DFT results

At the transition-state theory on r2SCAN+rVV10 (no better than guessing on published processes) level, the initial uptake of (cyclopentadienyl)tris(dimethylamido)hafnium with no inhibitor on (2×1)-reconstructed Si(100), half OH- and half H-terminated with one of each per dimer and every OH on the same side of the row, versus a-SiO2 with 4.1 OH nm⁻² (precursor supplied at 10 Pa) (remark: this method missed its lab check on sticking probabilities; first steps on ideal surfaces, not a film's selectivity; one patch of a glass that a learned potential made; the slab has a lower form; this approach missed its lab check on selectivity) shows a log10 of the uptake rate on hydroxylated Si over that on SiO2 (150 °C) of 0.0, a log10 of the uptake rate on hydroxylated Si over that on SiO2 (250 °C) of 0.0 and a log10 of the uptake rate on hydroxylated Si over that on SiO2 (350 °C) of -0.1.